{"formula": "4H-carborundum", "sg": "P63mc", "case": "gallium-for-silicon substitution paired with a vanadium-for-silicon substitution, 4H polytype, charge -1, spin 1/2, on the hexagonal site of Si and the quasi-cubic site of Si, about Cs symmetry", "xc": "r2SCAN on HSE06 geometries", "net spin on all the C atoms [electrons]": -0.06, "net spin on all the Ga atoms [electrons]": 0.00, "net spin on all the Si atoms [electrons]": 0.08, "net spin on all the V atoms [electrons]": 0.98}
{"formula": "In-Zn-O in the amorphous phase (In:Zn at. ratio 1:2)", "case": "In atom (bonded to 4 O; 3.42 Å from the defect) at interstitial H (charge -1; as H on metal; nearest metals Zn at 1.6 Å, In at 2.2 Å, Zn at 2.4 Å, In at 3.1 Å and Zn at 3.1 Å)", "xc": "LAK on r2SCAN geometries", "remark": "such values missed their lab check, which had only other elements; a learned potential made the glass; usually not the lowest form at this charge", "quadrupole coupling C_Q of ¹¹⁵In [MHz]": -173}
{"formula": "Cl on O's site in amorphous InGaZnO4 of low density (4.75 g/cm³)", "case": "at an O site originally bonded to Ga at 1.82 Å, In at 2.06 Å, In at 2.11 Å", "xc": "DD-PBE0", "remark": "a learned potential made the glass; not checked against measurements; one site in one model; a lower form of another sort isn't counted", "Fermi level, counted upwards from the conduction band minimum, at which the ion takes two electrons and parts into a neutral O vacancy and a distant ion (charge +1) [eV]": -0.90}
{"formula": "clean NiAl(110) surface", "case": "ordered monolayer of the thiol C2H6S (R-SH → RS* + ½ H2, R = ethyl), 3.46 molecules per nm², 2 per cell", "xc": "optB88-vdW on rev-vdW-DF2 geometries", "remark": "this kind of calculation missed its lab check; such changes were mostly too negative; noisy by about 0.05 eV", "change in work function on coating [eV]": -1.53}
{"formula": "reaction chd* → cyclo[CH2CHCHCHCHCH]* + H* on Ru(0001) precovered with 3.1 Me-amd per nm²", "case": "1.59 nm² cell, Me-amd: N,N'-dimethylacetamidinate, chd: 1,3-cyclohexadiene", "xc": "optB88-vdW//rev-vdW-DF2", "remark": "the same calculation in rev-vdW-DF2 missed its lab check on clean surfaces' barriers; any barrier to entering the layer is left out", "energy of the transition state relative to the gas-phase reactant [eV]": 0.42}
{"formula": "amorphous In-Ga-Zn-O (In:Ga:Zn = 10:1:1)", "case": "O atom (bonded to 3 In and 1 Zn; 2.68 Å from the defect) at an O vacancy with one H 2.5 Å away (charge -1; as H on metal; the missing O was bonded to 3 In and 1 Ga; the metals nearest to the vacant site are Ga at 1.6 Å, In at 2.1 Å, In at 2.2 Å, In at 2.4 Å and In at 3.6 Å)", "xc": "r²SCAN", "remark": "such values missed their lab check; a learned potential made the glass; the structure isn't a minimum in HSE06; metals trap two of the electrons, and in HSE06 such forms are almost never as stable as charge +1", "quadrupole coupling C_Q of ¹⁷O [MHz]": 1.24, "field-gradient asymmetry η": 0.81}
{"formula": "dissociation of adsorbed Si2Cl6 into adsorbed SiCl2SiCl3 and adsorbed Cl on Ni-terminated δ-Ni2Si(100), axes ordered b < a < c, at a CO precoverage of 3.8 nm⁻²", "case": "1.05 nm² cell", "xc": "RPBE//rev-vdW-DF2", "remark": "the layer rearranges into a higher form than its reference, and a lower one may exist; DFT didn't follow the whole path; the reactant is unbound in this method, so this means little", "activation barrier from the adsorbed reactant [eV]": 1.22}
{"formula": "bare (110) surface of rutile TiO2", "case": "recoil ejection of Ti from the surface, kick along the outward normal to the Ti atom, which has 5 Ti-O bonds to the surface and lies 1.44 Å below the highest atom, 1.15 nm² cell at 0 K", "xc": "PBEsol on r2SCAN geometries", "remark": "not checked against measurements; the free atom's calculated spin isn't the real one's", "frozen-atom removal energy (to take neutral Ti far away with every atom frozen) [eV]": 21.26}
{"formula": "F/Mo(100) (single adatom)", "xc": "GGA-PBEsol", "distance to the nearest Mo atom (at the easiest hop's saddle) [Å]": 1.91, "height above the clean surface's outermost atom (at the easiest hop's saddle) [Å]": 1.85, "Bader charge (at the easiest hop's saddle) [e]": -0.67, "magnitude of its Hirshfeld spin moment (at the easiest hop's saddle) [μB]": 0.00}
{"formula": "Ga-Zn-O in the amorphous phase (Ga:Zn at. ratio 1:2)", "case": "Zn atom (bonded to 4 O; 3.38 Å from the defect) at interstitial H (charge -1; as H on metal; nearest metals Zn at 1.7 Å, Ga at 1.8 Å, Ga at 2.7 Å, Zn at 2.8 Å and Zn at 3.0 Å)", "xc": "r²SCAN", "remark": "not checked against measurements; a learned potential made the glass; usually not the lowest form at this charge; includes a lasting rearrangement of the glass; without the cell's charged background, about 0.2 eV higher per unit of positive charge; with the core hole its sign may differ", "initial-state Zn 1s binding-energy shift (relative to its element's mean in the defect-free film) [eV]": -0.45, "initial-state Zn 1s binding-energy shift (relative to the same atom without the defect) [eV]": -0.03}
{"formula": "amorphous Ga-Zn oxide (Ga:Zn = 5:1)", "case": "Zn atom (bonded to 4 O; 2.78 Å from the defect) at an O vacancy holding one H (charge +1; as H on metal; the missing O was bonded to 3 Ga; nearest metals Ga at 1.8 Å, Ga at 1.8 Å, Ga at 2.0 Å, Zn at 2.9 Å and Ga at 3.0 Å)", "xc": "HSE06 on r2SCAN geometries", "remark": "such values missed their lab check; a learned potential made the glass; the sign means little, as η is near 1", "quadrupole coupling C_Q of ⁶⁷Zn [MHz]": -12.3}
{"formula": "amorphous In-Ga-Zn-O (In:Ga:Zn = 1:3:6)", "case": "O atom (bonded to 3 Ga; 3.99 Å from the defect) at interstitial H (charge -1; as a hydroxyl; nearest metals Zn at 2.4 Å, Ga at 2.4 Å, Zn at 2.5 Å, Zn at 2.6 Å and Ga at 2.6 Å)", "xc": "HSE06 on r2SCAN geometries", "remark": "such values missed their lab check; a learned potential made the glass; metals trap two of the electrons, and in HSE06 such forms are almost never as stable as charge +1; includes a lasting rearrangement of the glass", "quadrupole coupling C_Q of ¹⁷O [MHz]": 6.39}